SOGGA gives intermetallic NbRhPtZn (space group F222) a N(E) within ~0.4 eV of EF of 0.457 states/eV per atom.
rVV10 predicts that ordered MnS0.75Te0.25 (space group Cm) (remark: not the ground state) has a net magnetic moment μ of 2.4 μ_B/atom.
HISS predicts that intermetallic NbNi2Cu (space group P4/mmm) (using the NbIr2Cu cell parameters) has a net magnetic moment μ of 0.7 μ_B/atom.
MACE-MPA-0 (machine-learned potential) predicts that intermetallic AlPd2Cu (space group Fm-3m) has a lowest Γ-point phonon frequency excluding acoustic modes (imaginary reported as negative) of 132.1 1/cm.
PET-MAD-S 1.6 (machine-learned potential) predicts that intermetallic TaNb2Au6 (space group R-3m) (under an applied pressure of 6 GPa) has a lowest Γ-point phonon frequency excluding acoustic modes (imaginary reported as negative) of 47.32 1/cm.
EAM (force field) gives tetrataenite (NiFe) (+3% [100] uniaxial strain, lateral dimensions fixed) a lowest Γ-point phonon frequency excluding acoustic modes (imaginary reported as negative) of 331.5 1/cm.
r2SCAN+rVV10 predicts that MgGeSe2 (space group P63mc) has a heat of formation of -0.7 eV per atom.
hybrid DFT (HSE06) gives intermetallic HfTiAg (space group P4/nmm) (remark: without LO-TO splitting) a maximum zone-center phonon frequency (no LO-TO splitting) of 291 1/cm.
DFT (PBEsol) predicts that InGaAlN3 (space group P3m1) has an atomic volume of 12 Å^3/atom.
DFT (PBEsol) predicts that manganese zinc oxide (Mn3ZnO4) (space group P-43m) (remark: not the ground state) has a heat of formation of -1.2 eV per atom.
hybrid DFT (HSE06) gives HfPtZn (space group P21/m) a computed bandgap of 0.0 eV.
hybrid DFT (HSE06) predicts that intermetallic Cr3MnGa2 (space group P4mm) has a heat of formation of 0.8 eV per atom.
hybrid DFT (HSE06) predicts that aluminium antimonide (AlSb) has a computed minimum direct band gap of 2.264 eV. As measured, it has a smallest direct gap of 2.22 eV (300 K, optical).
DFT (LDA) gives lithium titanium rhodium silicide (LiTiRhSi) (space group F-43m) (remark: without LO-TO splitting) a maximum zone-center phonon frequency (no LO-TO splitting) of 474 1/cm.
MACE-MPA-0 (machine-learned potential) gives ordered PbSnSe0.5Te1.5 (space group R3m) (under biaxial strain of -1% in the (0001) plane) (remark: without LO-TO splitting) a maximum zone-center phonon frequency (no LO-TO splitting) of 151 1/cm.
DFT (PBEsol) predicts that CdScAsSe (space group R3m) has a heat of formation of -0.7 eV per atom.
DFT (PBEsol) gives Ga2AlN2P (space group Imm2) an atomic volume of 14 Å^3/atom.
DFT (PBEsol) gives MgMoN2 (space group P63/mmc) (remark: without LO-TO splitting) a maximum zone-center phonon frequency (no LO-TO splitting) of 779 1/cm.
r2SCAN+D3(BJ) predicts that gallium lead bromide (Ga2PbBr6) (space group R3) (under biaxial strain of -1.5% in the (0001) plane) (remark: without LO-TO splitting) has a maximum zone-center phonon frequency (no LO-TO splitting) of 314 1/cm.
hybrid DFT (HSE06) gives LaZnGa2 (space group R-3m) a N(E) within ~0.2 eV of EF of 0.307 states/eV per atom and a Fermi-surface average of vF of 6.802 10⁵ m/s.
MACE-MPA-0 (machine-learned potential) predicts that intermetallic Mn2CoSn (space group F-43m) (-1.2% strain applied along the [111] axis) (remark: without LO-TO splitting) has a maximum zone-center phonon frequency (no LO-TO splitting) of 216 1/cm.
MACE-MPA-0 (machine-learned potential) gives titanium tungsten phosphide (TiWP) (space group Pmmn) a K0 of 256 GPa.
PET-OMat-S+D3(BJ) (machine-learned potential) predicts that rubidium tin antimonide (RbSnSb) (space group R3m) has a lowest Γ-point phonon frequency excluding acoustic modes (imaginary reported as negative) of 62.37 1/cm.
SOGGA11-X predicts that CaAl2Se4 (space group Cccm) has a computed bandgap of 5.6 eV.